Formula, System, Functional, Remark, Result
3-layer WS₂ slab with the stacking sequence AbA BcB AbA, "sites lettered from the bottom, anions in capitals", DFT (LDA), not checked against measurements, average electrostatic potential at the atoms of layer 2 relative to those of layer 1 (layers numbered from the bottom) -65.4 mV; average electrostatic potential at the atoms of layer 3 relative to those of layer 2 (layers numbered from the bottom) 65.4 mV
a 5-layer stack of MoS2 in AbA BaB AcA CbC BcB stacking, "sites lettered from the bottom, anions in capitals", rev-vdW-DF2, not checked against measurements, average electrostatic potential at the atoms of layer 2 relative to those of layer 1 (layers numbered from the bottom) 9.0 mV; average electrostatic potential at the atoms of layer 3 relative to those of layer 2 (layers numbered from the bottom) -61.7 mV; average electrostatic potential at the atoms of layer 4 relative to those of layer 3 (layers numbered from the bottom) -63.5 mV; average electrostatic potential at the atoms of layer 5 relative to those of layer 4 (layers numbered from the bottom) -10.3 mV
5-layer stack of WSe2 in AbA BcB CaC BcB CaC stacking, "sites lettered from the bottom, anions in capitals", DFT (LDA), not checked against measurements, average electrostatic potential at the atoms of layer 2 relative to those of layer 1 (layers numbered from the bottom) -52.3 mV; average electrostatic potential at the atoms of layer 3 relative to those of layer 2 (layers numbered from the bottom) -63.2 mV; average electrostatic potential at the atoms of layer 4 relative to those of layer 3 (layers numbered from the bottom) 60.9 mV; average electrostatic potential at the atoms of layer 5 relative to those of layer 4 (layers numbered from the bottom) -76.1 mV
5-layer stack of BN in Ab Ca Bc Ab Ba stacking, "sites lettered from the bottom, anions in capitals", HSE06 on r2SCAN+rVV10 geometries, not checked against measurements, average electrostatic potential at the atoms of layer 2 relative to those of layer 1 (layers numbered from the bottom) -91.2 mV; average electrostatic potential at the atoms of layer 3 relative to those of layer 2 (layers numbered from the bottom) -116.8 mV; average electrostatic potential at the atoms of layer 4 relative to those of layer 3 (layers numbered from the bottom) -117.0 mV; average electrostatic potential at the atoms of layer 5 relative to those of layer 4 (layers numbered from the bottom) -22.5 mV
6L MoSe₂ (AbA/BcB/AbA/BcB/AbA/BcB), "sites lettered from the bottom, anions in capitals", rev-vdW-DF2 with spin-orbit coupling, not checked against measurements, average electrostatic potential at the atoms of layer 2 relative to those of layer 1 (layers numbered from the bottom) -41.0 mV; average electrostatic potential at the atoms of layer 3 relative to those of layer 2 (layers numbered from the bottom) 50.0 mV; average electrostatic potential at the atoms of layer 4 relative to those of layer 3 (layers numbered from the bottom) -50.0 mV; average electrostatic potential at the atoms of layer 5 relative to those of layer 4 (layers numbered from the bottom) 50.0 mV; average electrostatic potential at the atoms of layer 6 relative to those of layer 5 (layers numbered from the bottom) -61.4 mV